| Compound | Case | Method | Remark | ¹⁷O NMR quadrupolar coupling parameter C_Q [MHz] |
|---|---|---|---|---|
| amorphous-phase InGaZnO<sub>4</sub> | O atom (bonded to 1 In, 1 Ga and 1 Zn; 3.32 Å from the defect) at interstitial H (charge -1; as a hydroxyl; nearest metals Zn at 2.4 Å, Ga at 2.5 Å, Ga at 2.5 Å, In at 2.7 Å and Zn at 3.2 Å) | HSE06 on r2SCAN geometries | such values missed their lab check; a learned potential made the glass; metals trap two of the electrons, and in HSE06 such forms are almost never as stable as charge +1; includes a lasting rearrangement of the glass | 4.88 |